First-principles data

AlB2N3 [P3m1], (11-20) biaxial strain, ε = -1% by HSE06 => theoretical band-gap energy 4.46 eV
ZnCd2Se3 [P3m1], under uniaxial strain of -1% in the [0001] direction by HSE06 => mean transverse strain ε_trans 0.301 %
Fe2P2O7 (ferrous pyrophosphate) [C2/m] by r2SCAN (remark: doubtful: the run may have ended in a false, metastable or unconverged electronic or spin state) => lowest zone-centre optic mode frequency (negative when imaginary) -1042 cm⁻¹
Cd2Sn3O8 [C2/m] by LDA => electron effective mass 0.21 m_0
InAlPBi [P2221] by PET-OMAD-S (machine-learned potential) => bulk modulus 51 GPa
WB2 [R-3m] by r2SCAN (remark: without LO-TO splitting) => highest-frequency Γ mode without LO–TO splitting 916 cm⁻¹
Mo2IrNi [P4/mmm] by r2SCAN => theoretical density 13.21 g cm⁻³, average nearest-neighbor distance 2.667 angstrom, cell length a 3.772 angstrom, c 3.914 angstrom, mean bond length between the Ir site and its 12 nearest neighbours 2.701 angstrom
MnRu2Bi [Immm] by HSE12s => theoretical band-gap energy 0.00 eV
brownmillerite Sr2In2O5 [Ima2], +2% uniaxial strain along [001] by PET-OMAD-S (machine-learned potential) => E_strain 2.379 meV atom⁻¹, stress along the uniaxial loading direction (positive for tension) 2.519 GPa
CdZn3S2Se2 [R3m], same cell size and shape as MgZn3S2Se2 by LDA => theoretical band-gap energy 0.72 eV
In2Ga2SbAs3 [P4mm] by HSE06 => ΔE_f -0.01 eV/atom
PbCdSe2 [R3m] by r2SCAN+rVV10 => lowest zone-centre optic mode frequency (negative when imaginary) 27.33 cm⁻¹
rock-salt zinc oxide [Fm-3m], +1.5% biaxial strain parallel to (110), zero out-of-plane strain by PBEsol => theoretical min. direct gap 2.026 eV; vs lab value: unstrained ZnO (P63mc): band gap = 3.3 eV (298 K)
K2LaBiSe4 [P2/m] by PET-MAD-S 1.6 (machine-learned potential) => ΔE_f -1.52 eV/atom
ZnGePAs [R3m], under 1 GPa by r2SCAN => volume 21.1 A^3/atom
TiPd7 [Fm-3m] by r2SCAN+rVV10 => ΔE_f -0.33 eV/atom
BaMgO2 [P4/nmm] by PBEsol (remark: without LO-TO splitting) => highest-frequency Γ mode without LO–TO splitting 546 cm⁻¹
KAlSbH [R3m], +2% biaxial strain parallel to (0001), zero out-of-plane strain by r2SCAN => ε(0) 9.6
Ac2Lu2Te5S [Cm], -1.6% biaxial strain in the (010) plane by HSE06 => theoretical band-gap energy 0.65 eV
NaBC [P63/mmc], (0001) biaxial strain, ε = -3% by r2SCAN => E_strain 33.16 meV atom⁻¹, ⟨σ_∥⟩ (tension positive) -20.04 GPa
HfZrP2S2 [Imm2] by HSE06 => ΔE_f -1.44 eV/atom
Ta3W3N4 [P4mm] by PET-OMat-S (machine-learned potential) => Voigt–Reuss–Hill shear modulus 153.3 GPa, VRH Young's modulus 397.4 GPa, c11 530.4 GPa, c12 317.3 GPa, c13 180.9 GPa, c33 526.8 GPa
Cu3Sc3SiSe8 [P-4], (001) biaxial strain, ε = -1.2% by HSE06 => theoretical band-gap energy 2.29 eV
Ni2Ga2Sn [P-3m1], (0001) biaxial strain, ε = -4.5% by PBEsol => near-Fermi-level density of states (DOS, window half-width ≈ 0.2 eV) 0.284 states/eV per atom, E_strain 42.23 meV atom⁻¹, ⟨σ_∥⟩ (tension positive) -9.911 GPa
Si2N2O (disilicon dinitride oxide) [Cmc21], (010) biaxial strain, ε = -1.5% by r2SCAN => lowest zone-centre optic mode frequency (negative when imaginary) 194.4 cm⁻¹, mean κ_lat (T = 300 K) 87.07 W/(m K), orientation-averaged phonon thermal conductivity at 300 K for isotopically pure material 88.44 W/(m K)
La2PSe [R-3m] by PBEsol => near-Fermi-level density of states (DOS, window half-width ≈ 0.2 eV) 0.392 states/eV per atom, mean magnitude of the group velocity on the Fermi surface 6.092 10⁵ m/s, Voigt–Reuss–Hill shear modulus 42.47 GPa, VRH Young's modulus 107.8 GPa, c11 133.0 GPa, c12 41.31 GPa
Rh4NiIrAl6 [I4/mmm] by HSE06 => theoretical band-gap energy 0.00 eV
NiGeO3 [R3c] by HSE06 (remark: not the ground state) => volume 9.4 A^3/atom
ordered Hf2Se0.5S0.5 [P-6m2] by PET-MAD-S 1.6 (machine-learned potential) (remark: without LO-TO splitting) => highest-frequency Γ mode without LO–TO splitting 311 cm⁻¹
MgTlSbCl6 [P312] by PBEsol => Debye temperature from elastic constants 147.3 K
HfAuAl [F-43m] by WC => electron effective mass 0.32 m_0
Si2ZrTiO8 [Cmm2] by DSH => theoretical band-gap energy 4.71 eV